tetragonal Ba2LaZn2TaO8 in P4/mmm | DFT-r2SCAN | distance between the nearest tantalum and oxygen atoms 1.95 Å | distance between the nearest zinc and oxygen atoms 2.04 Å | distance between the nearest lanthanum and oxygen atoms 2.55 Å | distance between the nearest barium and oxygen atoms 2.86 Å
tetragonal MgCuAgAu in P4/nmm | DFT-r2SCAN | distance between the nearest copper and gold atoms 2.67 Å | distance between the nearest magnesium and copper atoms 2.74 Å | nearest-neighbour spacing d(Ag–Ag) 2.82 Å
monoclinic C7H13BCl3NTi in P21 | r2SCAN+rVV10 | distance between the nearest hydrogen and carbon atoms 1.08 Å | nearest-neighbour spacing d(C–C) 1.40 Å | distance between the nearest nitrogen and carbon atoms 1.40 Å | distance between the nearest nitrogen and boron atoms 1.47 Å | distance between the nearest titanium and chlorine atoms 2.23 Å
tetragonal Hf5Zn3 in P4/mmm | DFT-r2SCAN | distance between the nearest hafnium and zinc atoms 2.85 Å
monoclinic Hf2CoCu in P21/m | DFT-r2SCAN | distance between the nearest hafnium and cobalt atoms 2.61 Å | distance between the nearest cobalt and copper atoms 2.62 Å
cubic AgAuSb in F-43m | DFT-r2SCAN | distance between the nearest silver and gold atoms 2.81 Å | distance between the nearest gold and antimony atoms 2.81 Å
monoclinic MnAg2Au6 in C2/m | DFT-r2SCAN | nearest-neighbour spacing d(Au–Au) 2.85 Å | distance between the nearest manganese and gold atoms 2.86 Å | nearest-neighbour spacing d(Ag–Ag) 2.89 Å
monoclinic KFe3Cl8 in C2/m | r2SCAN+U+rVV10 | distance between the nearest iron and chlorine atoms 2.21 Å | distance between the nearest potassium and chlorine atoms 3.16 Å
monoclinic TmCrCl6 in C2 | r2SCAN+U+rVV10 | distance between the nearest chromium and chlorine atoms 2.36 Å | distance between the nearest thulium and chlorine atoms 2.58 Å
monoclinic C8H8Br2F2 in P21/c | r2SCAN+rVV10 | distance between the nearest carbon and hydrogen atoms 1.08 Å | distance between the nearest carbon and fluorine atoms 1.37 Å | distance between the nearest carbon and bromine atoms 1.93 Å
La2MnNi3P4 in P-4m2 | DFT-r2SCAN | distance between the nearest nickel and phosphorus atoms 2.28 Å | distance between the nearest manganese and phosphorus atoms 2.43 Å | distance between the nearest lanthanum and phosphorus atoms 3.06 Å
RbCuZnSe2 in Cmme | r2SCAN+rVV10 | distance between the nearest copper and selenium atoms 2.26 Å | distance between the nearest zinc and selenium atoms 2.49 Å | distance between the nearest rubidium and selenium atoms 3.52 Å
tetragonal YRh4In3 in P4/mmm | DFT-r2SCAN | distance between the nearest rhodium and indium atoms 2.77 Å | distance between the nearest yttrium and rhodium atoms 2.87 Å
orthorhombic Lu(SeO3)Cl in Pnma | DFT-r2SCAN | distance between the nearest selenium and oxygen atoms 1.67 Å | distance between the nearest lutetium and oxygen atoms 2.15 Å | distance between the nearest lutetium and chlorine atoms 2.67 Å
AmSb5O12 in R-3m | DFT-r2SCAN | distance between the nearest antimony and oxygen atoms 1.97 Å | distance between the nearest americium and oxygen atoms 2.66 Å
trigonal ZrVBr6 in P-31m | r2SCAN+U+rVV10 | distance between the nearest vanadium and bromine atoms 2.63 Å | distance between the nearest zirconium and bromine atoms 2.64 Å